First-principles data

hexagonal boron nitride (#194), diffusion of interstitial Mn, neutral charge state, unpaired electrons: 3 by HSE06 → migration energy barrier E<sub>m</sub> parallel to the (0 0 1) plane 0.61 eV